formula	case	functional	remark	lower limit on log10 of the uptake rate on Cl-terminated Si normalized to that on SiO2 at 400 °C	lower limit on log10 of the uptake rate on Cl-terminated Si normalized to that on SiO2 at 500 °C	lower limit on log10 of the uptake rate on Cl-terminated Si normalized to that on SiO2 at 600 °C	upper bound of log₁₀ of the uptake rate on chlorine-terminated silicon relative to SiO2 at 400 °C	upper bound of log₁₀ of the uptake rate on chlorine-terminated silicon relative to SiO2 at 500 °C	upper bound of log₁₀ of the uptake rate on chlorine-terminated silicon relative to SiO2 at 600 °C
chlorine-terminated silicon (100) (2×1, one chlorine per dimer atom) compared to amorphous SiO2 with 4.1 OH groups per square nanometer	initial uptake of (tert-butyl)phosphine with no inhibitor, partial pressure of the precursor: 10 Pa	transition-state theory on rev-vdW-DF2//r²SCAN+rVV10 (no better than guessing on published processes)	this method missed its lab check on sticking probabilities; first steps on ideal surfaces, not a film's selectivity; one patch of a glass that a learned potential made; the limits are for a further step that takes 1 s or no time; the slab has a lower form; this approach missed its lab check on selectivity; uptake on Cl-terminated Si is rough; uptake on SiO2 may be too low	5.8	5.1	4.5	7.5	6.5	5.8